crystal & symmetry & system & method & remark & result \\
\hline
Ru(0001), with a quarter layer of O in hcp hollows (2×2) & - & band of the rock of CH3 bonded to C (mixed with the twist of CH2 bonded to C and Zn; the highest in wavenumber of 4 such; one mode per cell) at the reacting site after the step ZnEt2 → ZnEt* + Et*, 1.0 nm² cell & rev-vdW-DF2 & such values missed their lab check in r2SCAN+rVV10; the product may have lower forms & harmonic frequency 1202 1/cm \\
zinc-blende ZnSe & - & $\mathrm{Al_{Zn}}$-$\mathrm{Li_{Zn}}$, charge 0, Cs symmetry, local vibrational mode: the 4th highest of 6, shared by the defect's Al and Li & r2SCAN meta-GGA & - & harmonic vibrational frequency 358 1/cm \\
bare Ge(001) slab with the (2×1) reconstruction & - & band of the antisymmetric P-H stretch of PH2 bonded to Ge (one mode per cell) at the reacting site after the step PH3(g) → PH2* + H* (at the two atoms of one dimer (bare Ge and bare Ge)), computational cell 2.6 nm² in area & rev-vdW-DF2 & the product may have lower forms & harmonic frequency 2265 1/cm \\
(001) facet of monoclinic HfO$_{2}$ hydroxylated to 7.6 bridging OH sites per nm² & - & band of the Hf-O stretch of O bonded to Hf and Mo (mixed with the antisymmetric Hf-O stretch of OH bonded to two Hf; one mode per cell) at the reacting site after the step O-H* + MoO2Cl2 → O-MoO2Cl* + HCl, computational cell 1.1 nm² in area & DFT (PBEsol) & such values missed their lab check in r2SCAN+rVV10; the product may have lower forms; less sure, as it couples to atoms that were held & harmonic frequency 410 1/cm \\
hexagonal La$_{2}$O$_{3}$ & - & $\mathrm{Si_{La}}$-$\mathrm{H_{i}}$, charge 0, Cs symmetry, local vibrational mode: the highest of 7 & RPBE at r²SCAN's lattice & - & harmonic vibrational frequency (70-site supercell, single k-point) 1066 1/cm \\
c-BAs & - & $\mathrm{C_{As}}$-$\mathrm{V_{B}}$, charge 0, C3v symmetry, local vibrational mode: the highest of 5, 2-fold degenerate & RPBE at r²SCAN's lattice & another spin is lower in r2SCAN & harmonic vibrational frequency (64-site supercell, single k-point) 914 1/cm \\
2H-WSe$_{2}$ & - & $\mathrm{N_{Se}}$-$\mathrm{Nb_{W}}$, 2H polytype, at the measured lattice, charge -1, Cs symmetry, local vibrational mode: the 3rd highest of 3 & HSE06 hybrid DFT & - & harmonic vibrational frequency 568 1/cm \\
pristine Mo(110) slab & - & band of the C-H stretch of CH bonded to two C and Co (the lower in wavenumber of 2 such; 2 modes per cell) at the reacting site after the step CoCp(CO)2 → Co(C5H5)(CO)* + CO*, computational cell 1.1 nm² in area & rev-vdW-DF2 & such values missed their lab check in r2SCAN+rVV10; the product may have lower forms & intensity-weighted mean harmonic frequency 3079 1/cm \\
α-cristobalite SiO2(101) with 4.9 single silanols per nm² & - & band of the umbrella of CH3 bonded to C (mixed with the wag of CH2 bonded to C and N; 3 modes per cell) at the reacting site after the step O-SiMe3* + SiH2(NEt2)2 → O-SiH2(NEt2)* + SiMe3(NEt2) (earlier: SiMe3(NMe2) binds at O-H and loses NMe2 as HNMe2), 1.6 nm² cell & rev-vdW-DF2 & such values missed their lab check in r2SCAN+rVV10; the product may have lower forms & intensity-weighted mean harmonic frequency 1365 1/cm \\
2H-MoS$_{2}$ & P6$_{3}$/mmc, #194 & $\mathrm{C_{S}}$-$\mathrm{W_{Mo}}$, 2H polytype, at the measured lattice, charge 0, Cs symmetry, local vibrational mode: the 3rd highest of 3 & DFT (PBEsol) & - & harmonic vibrational frequency 598 1/cm \\
bare Si(001) slab with the (2×1) reconstruction & - & band of the Ge-B stretch of BH2 bonded to two Ge (the lower in wavenumber of 2 such; one mode per cell) at the reacting site after the step BH3(g) → BH2* + H* (at the two atoms of one dimer (bare Ge and bare Ge)), computational cell 2.4 nm² in area & r²SCAN+rVV10 & the product may have lower forms & harmonic frequency 331 1/cm; harmonic freq. (deuterated, H → D) 308 1/cm \\
bixbyite In$_{2}$O$_{3}$ & - & $\mathrm{Mo_{In}}$-$\mathrm{O_{i}}$, charge +1, C1 symmetry, local vibrational mode: the 4th highest of 6, mostly of atoms other than the defect's O & r2SCAN meta-GGA & its lab check passed, but had no case like this & harmonic vibrational frequency 668 1/cm; harmonic vibrational frequency with ¹⁸O substituted for ¹⁶O at the defect O atom 665 1/cm \\
α-GaN & - & $\mathrm{B_{Ga}}$-$\mathrm{P_{N}}$, charge 0, Cs symmetry, local vibrational mode: the 4th highest of 7, mostly of atoms other than the defect's B, in a phonon gap & r2SCAN meta-GGA & its lab check passed, but had no case like this & harmonic vibrational frequency 469 1/cm; harmonic local-mode frequency with boron-10 substituted for the defect's boron-11 atom 471 1/cm \\
β-Si$_{3}$N$_{4}$(0001) (NH$_{2}$: 6.0 nm⁻², NH: 6.0 nm⁻²) & - & band of the symmetric N-H stretch of weakly hydrogen-bonded NH2 bonded to Si (2 modes per cell) at the reacting site after the step N-H* + Mo(NtBu)2(NMe2)2 → N-Mo(NtBu)2(NMe2)* + HNMe2, computational cell 1.5 nm² in area & DFT (PBEsol) & such values missed their lab check in r2SCAN+rVV10; the product may have lower forms & intensity-weighted mean harmonic frequency 3377 1/cm \\
bare InP(110) surface with no adsorbates & - & band of the Mo-P stretch of P bonded to three In and Mo (mixed with the motion of the slab's own bonds; one mode per cell) at the reacting site after the step MoO2Cl2 → MoO2Cl* + Cl*, computational cell 1.5 nm² in area & DFT (PBEsol) & the product may have lower forms & harmonic frequency 395 1/cm \\
cubic Y2O3 & Ia-3 & Al on Y's site next to a vacancy of O, charge +2, C1 symmetry, local vibrational mode: the highest of 3 & r2SCAN meta-GGA & its lab check passed, but had no case like this; the structure may be metastable in r2SCAN & harmonic vibrational frequency 665 1/cm; harmonic frequency ω with an O atom 1.82 Å away from the defect's Al labeled as ¹⁸O instead of ¹⁶O 660 1/cm \\